DFT results

Experimentally, Mg10Si3O18H4 (superhydrous phase B, Pnnm) has a bulk modulus of 132 GPa (300 K).
Task: estimate the PET-OMAD, Reuss's bound at 300 K, on a structure that the potential relaxed and DFT didn't result for Mg10Si3O18H4 in No. 34.
Answer: incompressibility 135 GPa